Calculated properties

Task: estimate the r2SCAN result for CaAg2SiS4 (I222).
Answer: bulk modulus 48 GPa

Task: estimate the r2SCAN+rVV10 result for Ba<sub>2</sub>CaAs<sub>2</sub> (#14).
Answer: bulk modulus 33 GPa

Task: estimate the r2SCAN+rVV10 result for Hf<sub>3</sub>CBi<sub>2</sub> (#71).
Answer: bulk modulus 59 GPa

Q: What does r2SCAN give for TiPdPt<sub>4</sub> (#65)?
A: The bulk modulus is 244 GPa.

Q: What does r2SCAN give for YAgZnIn (#216)?
A: The bulk modulus is 80 GPa.

Q: What does r2SCAN+rVV10 give for LaBi<sub>2</sub>Cu<sub>2</sub>O<sub>4</sub>Se<sub>2</sub> (#139)?
A: The bulk modulus is 72 GPa.

Task: estimate the r2SCAN+rVV10 result for CsSbCl<sub>6</sub> (#15).
Answer: bulk modulus 14 GPa

Q: What does r2SCAN give for ScPtGaAl (C2/m)?
A: The bulk modulus is 127 GPa.

Task: estimate the r2SCAN result for Ba<sub>8</sub>RhIn<sub>2</sub> (#12).
Answer: bulk modulus 10 GPa

Q: What does r2SCAN give for ordered Ga<sub>0.25</sub>Al<sub>1.75</sub>O<sub>3</sub> (#148)?
A: The bulk modulus is 254 GPa.

Q: What does r2SCAN+rVV10 give for Ag<sub>2</sub>HgI<sub>4</sub> (#111)?
A: The bulk modulus is 20 GPa.

Q: What does r2SCAN give for Fe<sub>5</sub>Ni (#65)?
A: The bulk modulus is 185 GPa.